Compound	Space group	System	Method	Result	measured
ScAlSe3	R3m	-	rev-vdW-DF2	V/N 24.3 Å3/atom	-
cubic K2ZrTeO6	Fm-3m	-	r²SCAN	formation enthalpy -2.27 eV atom⁻¹	-
Rb2(NO2)Cl	Amm2	-	r2SCAN+rVV10	V/N 21.6 Å3/atom	-
monoclinic Cs3K2ThP3	C2/m	-	r2SCAN+rVV10	calculated VBM–CBM gap 1.09 eV	-
tetragonal Hg2SnSe4	I-4	-	r2SCAN+rVV10 with independent particles and HSE06's gap, where absorption reaches 1 per μm	optical absorption edge taken at α = 1 μm⁻¹ 1.05 eV	-
bcc Fe	-	-	phonons alone in PBEsol, with the spins held in order, at 300 K	phonon-limited electron mean free path at 300 K 11.0 nm; intrinsic (phonon-limited) resistivity ρ at 300 K 5.92 μΩ-cm	resistivity = 10 μΩ cm (298 K)
monoclinic Zn3PIBr2	Pm	-	HSE06 with spin-orbit coupling	uniaxial spin fraction at the CB edge (HSE06) 53 %; CBM spin splitting (HSE06) 0.000 meV; Eg (HSE06+SOC) 2.81 eV; proportion of spin along one axis at the top of the valence band (HSE06 functional) 99 %; HSE06 spin-splitting energy ΔE at the VBM 1 meV; Rashba parameter at the conduction band minimum (HSE06) 0.05 eV Å	-
hexagonal NaAu	P6_3/mmc	-	PBEsol	V/N 21.0 Å3/atom	-
monoclinic Li4Ge3Te6	C2	-	r2SCAN+rVV10	magnetic moment per atom 0.00 Bohr magnetons per atom	-
orthorhombic YPdAl	-	-	r²SCAN	root-mean-square band velocity at EF 4.53 10⁵ m/s	-
tetragonal Ag2GaTe2I	I-4m2	element: Ag	r2SCAN, harmonic	minimum optical phonon frequency at q = 0 (r2SCAN, imaginary given as negative) 25 1/cm; highest Γ-point phonon frequency without LO-TO splitting (r2SCAN) 222 1/cm; DFT (r2SCAN) frequency of the lowest-lying period-doubling lattice mode (imaginary taken as negative) 16 1/cm; phonon ω_min (r2SCAN, negative if imaginary, else 0) 0 1/cm; highest frequency in the r²SCAN phonon dispersion 226 1/cm; centre of gravity of the r²SCAN vibrational density of states 99 1/cm	-
hexagonal VBe4C3	P6_3/mmc	-	r²SCAN	V/N 7.3 Å3/atom	-
rhombohedral RbNa2Ag3P2	R-3m	-	HSE06	calculated VBM–CBM gap 1.13 eV	-
orthorhombic KGeI3	Pnma	-	r2SCAN+rVV10	ρ_calc 4.46 g/cm³; ΔE vs. competing phases -4 meV/atom; E_coh 2.73 eV atom⁻¹	-
hexagonal NaYGa4	P-6m2	-	r²SCAN	V/N 19.7 Å3/atom	-
ZrSbAs	P4/nmm	-	r²SCAN	formation enthalpy -0.63 eV atom⁻¹	-